First-principles data

tetragonal WSO2 in P4/mmm | GGA-PBEsol (remark: doubtful: the cell and its end members may not have kept one structure) | mixing enthalpy with respect to Pm-3m WO3 and Pm-3m WS3 15.27 meV atom⁻¹
orthorhombic W2S3O3 in Fmmm | r²SCAN (remark: doubtful: the cell and its end members may not have kept one structure) | mixing enthalpy with respect to Pm-3m WO3 and Pm-3m WS3 69.97 meV atom⁻¹